Calculated properties

When calcium nitride fluoride (Ca2NF) in Fd-3m is calculated with r²SCAN+D3(BJ)-ATM, the ⟨ε_∞⟩ is 4.033, the directionally averaged long-wavelength refractive index is 2.008 and the n_e − n_o is 0.000.